Computed values

r2SCAN+U run on rhombohedral barium beryllium uranium oxide (Ba2Be2UO6) in R-3m, no. 166 finished: hole mass (in the ab plane) = 5.3 m_e, hole mass (along c) = 38 m_e
r²SCAN run on tetragonal intermetallic Zr2Co2Ag in P4/mbm, no. 127 finished: reflectance (450 nm) = 56 %, reflectance (550 nm) = 55 %, reflectance (633 nm) = 56 %, reflectance (650 nm) = 56 %